DFT results

HfSnSi2O8 (space group I-4m2), indium at the silicon position (In_{Si}) (site 1 of 2), 25% In by DFT-r2SCAN => net μ_spin per cell 1 μ_B, maximum local spin moment 0.106 μ_B